First-principles data

HSE06 gives a Ge-on-Si substitution (GeSi) in β-trisilicon tetranitride (charge -1, spin 1/2, about Cs symmetry, nucleus: N with 3 Si at 1.74 Å, 3.0 Å from the atom with the most spin) (remark: this charge is never the stable one) a principal ¹⁴N hyperfine value (smallest in size) of 3.36 MHz, a principal ¹⁴N hyperfine value (middle in size) of 3.39 MHz, a principal ¹⁴N hyperfine value (largest in size) of 6.00 MHz and a core-polarization part of the isotropic ¹⁴N hyperfine coupling of -0.64 MHz. HSE06 gives a Si vacancy defect complexed with interstitial H (Vac_Si–H_i) in sinoite (disilicon dinitride oxide) (charge -2, spin 1/2, about C1 symmetry, nucleus: N with 3 Si at 1.72 to 1.75 Å, 2.65 Å from the atom with the most spin) a principal ¹⁴N hyperfine value (smallest in size) of 4.39 MHz, a principal ¹⁴N hyperfine value (middle in size) of 4.49 MHz, a principal ¹⁴N hyperfine value (largest in size) of 18.0 MHz and a core-polarization part of the isotropic ¹⁴N hyperfine coupling of -4.30 MHz. HSE06 predicts that Si on Ga's site next to a vacancy of Ga in wurtzite GaN [P63mc] (charge 0, spin 1, about C1 symmetry, nucleus: N with 3 Ga at 1.92 to 1.93 Å, with the most spin) (remark: the ground state is unsure) has a principal ¹⁴N hyperfine value (smallest in size) of -0.91 MHz, a principal ¹⁴N hyperfine value (middle in size) of -1.06 MHz, a principal ¹⁴N hyperfine value (largest in size) of 56.7 MHz and a core-polarization part of the isotropic ¹⁴N hyperfine coupling of -19.6 MHz. HSE06 gives a B-on-Al substitution complexed with an Al vacancy defect (BAl–VAl) in aluminium nitride (charge -2, spin 1/2, about C1 symmetry, nucleus: N with 1 B at 1.59 Å and 2 Al at 1.94 to 1.95 Å, with the most spin) a principal ¹⁴N hyperfine value (smallest in size) of -7.28 MHz, a principal ¹⁴N hyperfine value (middle in size) of -7.61 MHz, a principal ¹⁴N hyperfine value (largest in size) of 109 MHz and a core-polarization part of the isotropic ¹⁴N hyperfine coupling of -38.8 MHz.